Calculated properties

Q: What does r²SCAN+U give for Ti2O3 (titanium sesquioxide) (Immm, No. 71)?
A: The E_f is -3.15 eV/atom.
Experiment gives Ti2O3 (Al2O3 type, R-3c) a formation enthalpy of -1536 kJ/mol.

Task: estimate the r²SCAN+rVV10 result for W(N3)6 (tungsten hexaazide) (P-3, No. 147).
Answer: volumetric mass density 2.68 g/cm³, E_hull (compound itself excluded from the hull) 672 meV per atom and cohesion energy 4.44 eV/atom

Task: estimate the r²SCAN result for a (013)-oriented surface of FeCo2Si3 (P212121, No. 19).
Answer: surface formation energy 2.07 J/m^2

Q: What does r²SCAN+rVV10 give for Li2AgAsS4 (I-4, No. 82)?
A: The shear modulus is 14 GPa and the Young's modulus is 37 GPa.

Q: What does r²SCAN+rVV10 give for GeSiS3 (P21)?
A: The calculated energy band gap is 1.93 eV.

Q: What does r²SCAN+U give for Y2HgMn4Te4O24 (P1, No. 1)?
A: The bulk elastic modulus is 122 GPa.

Q: What does r²SCAN give for Lu2Mg3O6 (Cmc21, No. 36)?
A: The volumetric mass density is 7.16 g/cm³, the E_hull (compound itself excluded from the hull) is 87 meV per atom and the cohesion energy is 6.09 eV/atom.

Q: What does r²SCAN give for Lu4Sc2Hf4C8Bi (P2/m, No. 10)?
A: The volumetric mass density is 9.79 g/cm³, the E_hull (compound itself excluded from the hull) is 42 meV per atom, the cohesion energy is 6.78 eV/atom and the D(E_F) is 0.18 per eV per atom.